At the RPBE level, the (101) surface of CaPdSb [Pnma] (slab: large) shows a RPBE Ead(OCH3) of -0.92 eV.